Simulation summary

[DFT-r2SCAN] Ga3 Ni1 Rh2 Zr3 in P-62m: formation energy = -0.83 eV atom⁻¹
[DFT-r2SCAN] Ba1 Rh1 Sn1 in C2/m: formation energy = -0.67 eV atom⁻¹
[DFT-r2SCAN] Mo4 Y1 Zr1 in F-43m: formation energy = 0.03 eV atom⁻¹
[DFT-r2SCAN] Ag2 As2 O7 in C2/m: formation energy = -0.86 eV atom⁻¹
[DFT-r2SCAN] Cu4 In1 Ti3 in P4/mmm: formation energy = -0.10 eV atom⁻¹
[DFT-r2SCAN] Ba1 O7 Si2 Zr1 in C2: formation energy = -3.27 eV atom⁻¹
[DFT-r2SCAN] O12 Pu1 Sc6 in R-3: formation energy = -3.60 eV atom⁻¹
[r2SCAN+U] Be2 F8 Pu1 Tl1 in P-1: formation energy = -3.44 eV atom⁻¹
[DFT-r2SCAN] Bi1 Ir1 O6 Sn1 in P-31c: formation energy = -1.25 eV atom⁻¹
[r2SCAN+U] Ba2MnV2O8(OH) in P21/m: formation energy = -2.64 eV atom⁻¹
[r2SCAN+rVV10] As1 Ba5 O1 Sb2 in Cmc2₁: formation energy = -1.62 eV atom⁻¹
[DFT-r2SCAN] O7 Pu2 Rb2 Sr1 in I4/mmm: formation energy = -2.81 eV atom⁻¹
[DFT-r2SCAN] Ga2 Pd1 Sr1 in Cmcm: formation energy = -0.67 eV atom⁻¹
[DFT-r2SCAN] Ag4 Si2 Y1 in Cmmm: formation energy = -0.27 eV atom⁻¹
[DFT-r2SCAN] Bi6 Ga1 O12 in R-3: formation energy = -1.18 eV atom⁻¹
[DFT-r2SCAN] Mo1 Ru3 in Imm2: formation energy = -0.02 eV atom⁻¹
[r2SCAN+rVV10] C₁₀H₁₀Cl₂Cr₂N₂O₆ in P2₁/c: formation energy = -0.55 eV atom⁻¹
[r2SCAN+rVV10] Ag1 I4 Ir1 in C2/m: formation energy = -0.18 eV atom⁻¹
[DFT-r2SCAN] Ba12Ag6N in R-3: formation energy = -0.21 eV atom⁻¹
[DFT-r2SCAN] Ag5 Sb1 Se4 in Immm: formation energy = -0.09 eV atom⁻¹
[DFT-r2SCAN] Hf1 In1 N1 Y2 in P4/mmm: formation energy = -1.01 eV atom⁻¹
[r2SCAN+U] Cr1 Mo1 O6 U1 in P-31c: formation energy = -2.58 eV atom⁻¹
[DFT-r2SCAN] Ga3 Np1 in Pm-3m: formation energy = -0.43 eV atom⁻¹
[DFT-r2SCAN] Al2 Pd1 Zr1 in Pnma: formation energy = -0.75 eV atom⁻¹